Simulation summary

B3LYP-D4/C-PCM with 12 explicit outer waters run on [Te(C₄H₂O₆)(OH)₄]²⁻ dissolved in water, octahedral, singlet, ligand bound by 2 alcohol O; ligand, in any protonation state: L-tartrate finished: mean bond length from Te to the ligand's alcohol O = 2.008 Å, mean bond length from Te to hydroxide = 1.961 Å, number of hydrogen bonds donated to the outer waters = 1, number of hydrogen bonds accepted from the outer waters = 9